Q: What does DFT (LDA) give for monoclinic NiCoSi2 in P2_1?
A: The DOS within ~0.2 eV of E_F is 0.400 states/eV per atom.